[rSCAN] beta-Si3N4 (remark: doubtful: it includes the strain energy of another functional's geometry): total-energy difference E − E_Fd-3m = -157.4 meV atom⁻¹
[PBE] CdAl (R-3m, No. 166) (remark: doubtful: it includes the strain energy of another functional's geometry): total-energy difference E − E_Fd-3m = -81.86 meV atom⁻¹